DFT-r2SCAN gives an O atom (bonded to 3 In and 1 Zn; 3.07 Å from the defect) at an O vacancy holding one H (charge -1; as H on metal; the missing O was bonded to 2 In and 2 Zn; nearest metals In at 1.4 Å, In at 2.3 Å, Zn at 2.4 Å, Zn at 3.1 Å and Zn at 3.1 Å) in non-crystalline In–Ga–Zn oxide with [In]:[Ga]:[Zn] = 2:1:3 (remark: not checked against measurements; a learned potential made the glass; it may ionize in a larger cell; metals trap two of the electrons, and in HSE06 such forms are almost never as stable as charge +1; without the cell's charged background, about 0.2 eV higher per unit of positive charge; with the core hole its sign may differ) an initial-state O 1s core-level binding energy shift relative to the O average in the defect-free film of -0.02 eV and an initial-state O 1s core-level shift (CLS) from the same atom's binding energy in the pristine structure of 0.02 eV. PBEsol (partly with r2SCAN force constants) + T-matrix and Boltzmann transport predicts that Ti on In's site in wurtzite InN (P63mc) (charge +1, no free-carrier scattering, 1e20 defects/cm³, 300 K, relaxation-time approximation) (remark: the same calculation in r2SCAN missed its lab check on dopants that give free carriers; the defect's scattering is probably a little low; from a small supercell, whose images affect the defect strongly; the host's gap nearly or wholly closes in this functional) has a ν at 50% cumulative κL of 1.6 THz and a mean free path below which phonons carry 50% of the heat of 400 nm.